DFT results

At the ωB97X level, a substitutional platinum impurity at the aluminum site (PtAl) (next to 1 C and 3 N) in Al6C3N2 (space group R-3m) (substituted fraction x = 1/24) (remark: doubtful) shows a calculated largest Eg near the Fermi energy of 0.373 eV, a calculated energy separation between the highest filled and lowest empty states of 0.000 eV, a net magnetic moment of the simulation cell (spin only) of 0.500 Bohr magnetons and a maximum local spin moment of 0.291 Bohr magnetons. According to PBEsol, V7Ru (space group I4/mmm) has a ΔHf of -0.18 eV per atom. At the r2SCAN+D3(BJ)-ATM+SOC level, YAgS2 (space group C2/m) shows a calculated E_gap of 2.40 eV. At the mBEEF level, a neutral Ge-on-Sn antisite in AgSn2GeAs4 (space group I-42m) (32-atom cell, from the pure elements) (remark: doubtful: it includes the strain energy of another functional's geometry) shows an E_f of 0.20 eV. According to r2SCAN, a substitutional tin impurity at the silicon site (SnSi) in ε-FeSi-type NiSi (x_Sn = 25%) has an a-axis length of 4.645 Å, an average nearest-neighbor distance at the 7-coordinate dopant site of 2.574 Å and a per-atom volume change ΔV/V0 of 12.45 %. At the r2SCAN level, a substitutional cadmium impurity at the magnesium site (CdMg) in MgAg6Bi (space group P-6m2) (substituted fraction x = 1/6) shows an a-axis length of 6.077 Å, a c lattice constant of 4.798 Å, an average nearest-neighbor distance at the 12-coordinate dopant site of 3.015 Å and a per-atom volume change ΔV/V0 of 0.069 %. According to LDA, Sr2Mg3GaSn4 (space group P-4m2) has a DOS near EF (about ±0.4 eV) of 0.311 states/eV per atom. At the PET-MAD-S 1.6 (machine-learned potential) level, the (001) surface of RhPt2 (space group I41/amd) (17.4 Å film) shows a surface energy γ of 2.38 J m⁻². At the r2SCAN level, Fr2TaSCl5 (space group I4mm) shows an a-axis length of 7.372 Å and a c lattice constant of 10.87 Å. At the mBEEF level, Nb4Mo (110) (space group I4/m) (film thickness 10.3 Å) shows a DOS near EF (about ±0.2 eV) of 1.039 states/eV per atom. At the PBEsol level, La3GaO (110) (space group P4/mmm) (film thickness 10.7 Å) shows an electron work function of 2.84 eV. According to HISS, the (010) surface of YO2 (space group C2/m) (5.6 Å film) has an electron affinity (EA) of 1.06 eV.